First-principles data

r2SCAN+rVV10 predicts that one N2 molecule in amorphous SiBCN with 8% H (modelled as Si28B24N54C8H10) (remark: not checked against measurements; the glass is a bond-switching model; for the intact gas, which may also react with the glass; in some cells counted from a lower form of the glass, or what the saddle joins is unconfirmed, or the top is approximate, as no saddle converged) has an activation energy for diffusion, from the most stable site to the top of the easiest path through the glass (median of 5 cells) of 1.66 eV and a ZPE-corrected Ea for diffusion (energy maximum on the lowest-barrier route through the amorphous solid, relative to the deepest site, median of 5 cells) of 1.69 eV. PBE0-D3(BJ) on r2SCAN+rVV10 geometries gives one triplet O2 molecule in amorphous phase of Al2SiO5 (bottleneck of one simulation box, ring composition Al3Si4O7, nearest atom of the unperturbed glass 1.56 Å from the center, minimum guest–host separation r(O···O) = 2.28 Å) (remark: not checked against measurements; a learned potential made the glass; bonds of the glass change; the search can miss sites where the gas takes an electron or reacts; counted from a lower form of the glass) a migration energy Em (deepest site to the peak of the lowest-barrier path across the glass) of 2.07 eV.